Calculated properties

HSE06 gives trigonal indium gallium phosphide InGa₂P₃ (P3m1) (-0.8% (0001) biaxial strain) a calculated band-gap energy of 1.92 eV.
PBEsol gives triclinic Na₃InI₂Cl₄ (P1̄) (+2% (001) biaxial strain) a V/N of 29.8 Å³ per atom.
rev-vdW-DF2 gives kesterite copper zinc germanium sulfide (I4̄) (+3% (110) biaxial strain) a V/N of 19.8 Å³ per atom.
r2SCAN gives hexagonal hafnium telluride HfTe (P6̄m2) a DOS within ~0.2 eV of E_F of 0.114 states/eV per atom.
PBEsol predicts that orthorhombic lithium bismuthide (Li₃Bi) (Immm) has a V/N of 18.3 Å³ per atom.
LDA gives trigonal KMgAsCl₆ (P312) (with the lattice vectors of KMgSbCl₆) a calculated band-gap energy of 3.39 eV.
r2SCAN predicts that tetragonal Zn₂GeTe₄ (I4̄2m) (ε_[100] = -0.75%, uniaxial) has a lowest zone-centre optic mode frequency (negative when imaginary) of 56.79 cm⁻¹.
r2SCAN predicts that orthorhombic ordered In₀.₄Ga₀.₆As (Imm2) has a cell parameter a of 4.127 Å, a length of lattice vector b of 20.72 Å, a lattice parameter c of 5.831 Å, a volumetric mass density of 5.418 g/cm^3 and an average distance from each atom to its closest neighbor of 2.486 Å.